Simulation summary

formula	case	theory	remark	result
cyclo[CH2CH2CH2CH2CHCH] surface species on ruthenium (10-11)	-	RPBE//rev-vdW-DF2	the same calculation in rev-vdW-DF2 missed its lab check	adsorption energy ΔE_ads (exothermic negative) -0.30 eV; formation energy ΔEf with respect to gaseous CH4 and H2 5.72 eV
EtI adsorbed on diamond(100)-(2×1), with one H on each dimer atom	intact molecule, surface coverage 0.99 nm^-2	HSE06-D3//r2SCAN+rVV10	not checked against measurements	adsorbate binding energy Eb (more negative = stronger binding) -0.41 eV
Mo(CO)6 on (2×1) Si0.5Ge0.5(100) with the dimer dangling bonds saturated by hydrogen, one H per dimer atom	intact molecule, surface coverage 0.82 nm^-2	RPA+rSE@PBEsol//r2SCAN+rVV10	not checked against measurements; one random arrangement of the alloy	adsorbate binding energy Eb (more negative = stronger binding) -0.45 eV
TiI4 on Si(100)-(2×1) where every dimer carries one OH on one atom and one H on the other, the OH always on the same side of the row	intact molecule, surface coverage 0.85 nm^-2	rev-vdW-DF2//r2SCAN+rVV10	not checked against measurements	adsorbate binding energy Eb (more negative = stronger binding) -0.68 eV
C2H2 adsorbed on Rh(111) with an O precoverage of 11.9 nm⁻²	slab cell with a surface area of 1.01 nm²	RPBE//rev-vdW-DF2	the same calculation in rev-vdW-DF2 missed its lab check on clean surfaces; the layer rearranges into a higher form than its reference, and a lower one may exist	adsorption energy ΔE_ads (exothermic negative) -0.71 eV; adsorption energy relative to that on the clean surface (positive = destabilized) 1.39 eV
Ta(NMe2)5 adsorbed on amorphous Al2O3 with 7.2 F per nm²	intact molecule, surface coverage 0.45 nm^-2	rev-vdW-DF2//r2SCAN+rVV10	not checked against measurements; partly dissociated, with a bond stretched by over 18%; one small patch, and a learned potential made the glass; the surface is metastable, as it has a lower form; a bond of the surface opens	adsorbate binding energy Eb (more negative = stronger binding) -1.78 eV
NH3 adsorbed on Mo(110) with an O precoverage of 8.0 nm⁻²	slab cell with a surface area of 1.12 nm²	optB88-vdW//rev-vdW-DF2	the same calculation in rev-vdW-DF2 missed its lab check on clean surfaces	adsorption energy ΔE_ads (exothermic negative) -1.19 eV; adsorption energy relative to that on the clean surface (positive = destabilized) -0.07 eV
aniline adsorbed on hydroxylated monoclinic HfO2(-111), with 2.3 terminal OH and 2.3 bridging OH per nm²	intact molecule, surface coverage 0.76 nm^-2	RPA@PBEsol//r2SCAN+rVV10	not checked against measurements	adsorbate binding energy Eb (more negative = stronger binding) -1.59 eV
H2S on an otherwise clean Pt(111) surface	intact molecule, surface coverage 0.94 nm^-2	r2SCAN+rVV10	this method missed its lab check	adsorbate binding energy Eb (more negative = stronger binding) -1.22 eV
CH3Cl adsorbed on Al-terminated Al3Ti(110)	-	r2SCAN+rVV10//rev-vdW-DF2	the same calculation in rev-vdW-DF2 missed its lab check	adsorption energy ΔE_ads (exothermic negative) -0.33 eV; formation energy referenced to gas-phase CH4, HCl and H2 0.62 eV
AlMe3 adsorbed on AlN(0001), with three F for every four top Al atoms	intact molecule, surface coverage 1.00 nm^-2	rev-vdW-DF2//r2SCAN+rVV10	not checked against measurements; the slab has an unscreened polarization field; counts from the monomer, though the vapour can be largely dimers; a bond of the surface opens	adsorbate binding energy Eb (more negative = stronger binding) -2.86 eV
HN(CH3)2 adsorbed on Si-terminated tetragonal MoSi2(112) precovered with 2.4 N(CH3)2 per nm²	slab cell with a surface area of 1.24 nm²	rev-vdW-DF2	this method missed its lab check on clean surfaces	adsorption energy ΔE_ads (exothermic negative) -1.33 eV; adsorption energy relative to that on the clean surface (positive = destabilized) 0.09 eV
Hf(OtBu)4 adsorbed on hydroxylated monoclinic ZrO2(-111), with 4.5 bridging OH per nm²	intact molecule, surface coverage 0.56 nm^-2	ωB97M-V//r2SCAN+rVV10	not checked against measurements; a bond of the surface opens	adsorbate binding energy Eb (more negative = stronger binding) -3.20 eV
SiH3N(CH3)2* on Si-terminated NiSi2(111)	-	RPBE//rev-vdW-DF2	the same calculation in rev-vdW-DF2 missed its lab check	adsorption energy ΔE_ads (exothermic negative) 0.16 eV; formation energy w.r.t. CH4(g) + NH3(g) + SiH4(g) + H2(g) 2.29 eV
SiCl4(ads) on the clean (001) surface of tetragonal W2N isotypic with β-Mo2N	intact molecule, surface coverage 0.68 nm^-2	r2SCAN+rVV10	this method missed its lab check; the surface is metastable, as it has a lower form; at best metastable, as a reacted form is lower in r2SCAN+rVV10; a bond of the surface opens	adsorbate binding energy Eb (more negative = stronger binding) -2.43 eV
butanal adsorbed on amorphous SiO2 with 4.1 Si-CH3 per nm²	intact molecule, surface coverage 0.69 nm^-2	RPBE-D3//r2SCAN+rVV10	not checked against measurements; one small patch, and a learned potential made the glass; at best metastable, as a reacted form is lower in r2SCAN+rVV10	adsorbate binding energy Eb (more negative = stronger binding) -0.57 eV
TiCl4 adsorbed on the bare a-InGaZnO4 surface (a = amorphous)	intact molecule, surface coverage 0.86 nm^-2	rev-vdW-DF2//r2SCAN+rVV10	not checked against measurements; one small patch, and a learned potential made the glass	adsorbate binding energy Eb (more negative = stronger binding) -2.57 eV
adsorbed CH3CHO on Ni/Si-terminated NiSi(111)	-	rev-vdW-DF2	this method missed its lab check	adsorption energy ΔE_ads (exothermic negative) -2.02 eV; formation energy referenced to gas-phase CH4, H2O and H2 0.53 eV
atomic Cl adsorbed on Al-terminated θ-CuAl2(001) precovered with 10.9 N per nm²	slab cell with a surface area of 1.46 nm²	rev-vdW-DF2	this method missed its lab check on clean surfaces; the surface itself rearranges; may include a further rebuilding of the surface	adsorption energy ΔE_ads (exothermic negative) -3.86 eV; adsorption energy relative to that on the clean surface (positive = destabilized) 0.04 eV
dicobalt hexacarbonyl tert-butylacetylene adsorbed on bare anatase TiO2(101)	intact molecule, surface coverage 0.52 nm^-2	r2SCAN+rVV10	not checked against measurements	adsorbate binding energy Eb (more negative = stronger binding) -1.26 eV
N2H4 on an otherwise clean Cu(111) surface	intact molecule, surface coverage 1.14 nm^-2	RPBE	the same calculation in r2SCAN+rVV10 missed its lab check	adsorbate binding energy Eb (more negative = stronger binding) -0.12 eV
CO* on Co/Si-terminated CoSi(100) precovered with 9.4 SiCl/nm²	slab cell with a surface area of 1.17 nm²	RPBE//rev-vdW-DF2	the same calculation in rev-vdW-DF2 missed its lab check on clean surfaces; the layer rearranges into a higher form than its reference, and a lower one may exist	adsorption energy ΔE_ads (exothermic negative) 0.51 eV; adsorption energy relative to that on the clean surface (positive = destabilized) 2.23 eV
octafluorocyclobutane adsorbed on bare rutile SnO2(110)	intact molecule, surface coverage 0.78 nm^-2	rev-vdW-DF2//r2SCAN+rVV10	not checked against measurements; depends on the slab's thickness	adsorbate binding energy Eb (more negative = stronger binding) -0.44 eV
Zr(NEtMe)4 adsorbed on 4H-SiC(0001), with one OH on each top Si atom	coverage 0.56 per nm², intact	HSE06-D3//r2SCAN+rVV10	not checked against measurements; an idealized termination	adsorbate binding energy Eb (more negative = stronger binding) -0.82 eV
NH3 adsorbed on bare Ti(0001)	coverage 0.84 per nm², intact	r2SCAN+rVV10	this method missed its lab check; the slab's magnetism is unchecked; the slab's magnetism is probably much exaggerated	adsorbate binding energy Eb (more negative = stronger binding) -1.00 eV
WF6 on clean NiAl(110)	intact molecule, surface coverage 1.08 nm^-2	rev-vdW-DF2	the same calculation in r2SCAN+rVV10 missed its lab check; partly dissociated, with a bond stretched by over 18%; at best metastable, as a reacted form is lower in r2SCAN+rVV10	adsorbate binding energy Eb (more negative = stronger binding) -1.39 eV
Ir(acac)(CO)2 adsorbed on Ir(111) precovered with 5.0 O per nm²	1.61 nm² cell, acac: acetylacetonate	rev-vdW-DF2	this method missed its lab check on clean surfaces	adsorption energy ΔE_ads (exothermic negative) -2.49 eV; adsorption energy relative to that on the clean surface (positive = destabilized) 0.50 eV
1,3-dimethylimidazol-2-ylidene adsorbed on bare α-MoO3(010)	coverage 0.77 per nm², intact	HSE06-D3//r2SCAN+rVV10	-	adsorbate binding energy Eb (more negative = stronger binding) -2.84 eV
atomic H adsorbed on a free monolayer of WS2	coverage 0.72 per nm²	HSE06-D3//r2SCAN+rVV10	not checked against measurements	adsorbate binding energy Eb (more negative = stronger binding) -0.41 eV; adsorption energy per half H2 molecule consumed, free H2 as reference 1.86 eV
trimethylaluminum (TMA) adsorbed on clean RuO2(110)	intact molecule, surface coverage 0.85 nm^-2	vdW-DF2	the same calculation in r2SCAN+rVV10 missed its lab check; counts from the monomer, though the vapour can be largely dimers; at best metastable, as a reacted form is lower in r2SCAN+rVV10	adsorbate binding energy Eb (more negative = stronger binding) -1.60 eV
aniline adsorbed on a free monolayer of MoS2	intact molecule, surface coverage 0.72 nm^-2	RPA+rSE@PBEsol//r2SCAN+rVV10	not checked against measurements	adsorbate binding energy Eb (more negative = stronger binding) -0.64 eV
CF3COOH adsorbed on bare Cu2O(111)	coverage 0.81 per nm², intact	rev-vdW-DF2//r2SCAN+rVV10	not checked against measurements; at best metastable, as a reacted form is lower in r2SCAN+rVV10	adsorbate binding energy Eb (more negative = stronger binding) -0.69 eV